Calculated properties

* InAlGa2Sb4 (Pmm2): DFT-PBE (remark: doubtful) Debye temperature from elastic constants 228.0 K
* SnSi5 (P2/m): DFT-PBEsol (remark: doubtful) Debye temperature from elastic constants 464.2 K
* HfNbO4 (Pc): PET-MAD-S 1.6 (machine-learned potential) Debye temperature from elastic constants 503.8 K
* YRe2GeC (Cmcm): PET-MAD-S 1.6 (machine-learned potential) Debye temperature from elastic constants 325.0 K
* InGaScAlO6 (Cm): DFT-PBEsol Debye temperature from elastic constants 527.7 K
* CsPbCl2F (Cmmm): PET-MAD-S 1.6 (machine-learned potential) Debye temperature from elastic constants 168.2 K
* SnSi3CGe3 (Cm): DFT-PBEsol (remark: doubtful) Debye temperature from elastic constants 436.3 K
* Rb2CdHgF6 (Fm-3m): RPBE Debye temperature from elastic constants 242.2 K
* Ge3ZnO4 (Cmmm): MACE-MPA-0 (machine-learned potential) Debye temperature from elastic constants 317.6 K
* AlZn3 (P63/mmc): SevenNet-0 (machine-learned potential) Debye temperature from elastic constants 195.6 K
* NaLiNb2O6 (R3): DFT-r2SCAN Debye temperature from elastic constants 450.5 K
* InGa3As3Sb (Cm): DFT-PBEsol Debye temperature from elastic constants 277.1 K